DFT results

Calculations on CoTiGe [P-62m, no. 189] with r²SCAN yield a reflectance at 589 nm of 56.37 %, a refractive index at 589 nm of 3.424, a refractive index at 193 nm of 1.865 and an extinction coefficient at 193 nm of 2.006.
With PET-OMat-S (machine-learned potential), we obtain for FeCuNaTeSe [P3m1, no. 156] an elastic constant C44 of 14.64 GPa, a Poisson's ratio (Hill average) of 0.308, a longitudinal speed of sound in a polycrystal of 3.330 km/s, a transverse speed of sound in a polycrystal of 1.754 km/s and an elastic Debye temperature of 207.3 K.